Calculated properties

r²SCAN+D3 predicts that BaGaSiH (P3m1) has a computed energy gap of 0.75 eV.
DFT-r2SCAN predicts that CsNa₂PS₄ (I4̄2m, #121) has a pressure dependence of the mean index of refraction d⟨n⟩/dP of 22.55 10⁻³ per GPa, a stress-optical constant C_max of 11.7 per TPa, a largest longitudinal-mode acousto-optic figure of merit of 13.42 10⁻¹⁵ s³/kg and a maximum n⁷p²/(ρv) for Brillouin scattering of 308.6 10⁻⁹ m² s/kg.
DFT-r2SCAN predicts that RbBaCuZrO4 (P4/nmm) has a mass density of 5.31 g cm⁻³, a formation energy with respect to competing phases of 71 meV/atom and a cohesion energy of 5.54 eV per atom.
DFT-HSE06 gives Na₅CuOTe₂ (P4mm, #99) a computed lowest direct bandgap of 2.27 eV.